Simulation summary

Ni in Fm-3m, step along [011] on the (100) surface, unreconstructed, one layer high, from the vicinal (11 -1 1) surface with terraces 13.5 Å wide by PBEsol → lowering of the step energy by relaxation (per period) 37 meV, number of missing neighbours per period (within 2.94 Å, beyond the terraces') 1, step period 2.45 Å, step height 1.73 Å
platinum in Fm-3m, No. 225, B step (close-packed, with a triangular microfacet) on the (111) surface, unreconstructed, one layer high, from the vicinal (331) surface with terraces 5.6 Å wide by PBEsol → lowering of the step energy by relaxation (per period) 205 meV, number of missing neighbours per period (within 3.32 Å, beyond the terraces') 2, step period 2.77 Å, step height 2.26 Å
titanium(III) nitride in Fm-3m, No. 225, open step along [11-2] on the Ti-ended (111) surface, unreconstructed, one layer high, from the vicinal (243) surface with terraces 8.9 Å wide, lowest-energy edge termination in PBEsol at midway chemical potentials, whose least coordinated atom is Ti with 3 neighbours, with 1 more N atom per period than the crystal and its terraces would have by PBEsol → lowering of the step energy by relaxation (per period) 606 meV, number of missing neighbours per period (within 2.53 Å, beyond the terraces') 0.00, step period 5.16 Å, step height 2.43 Å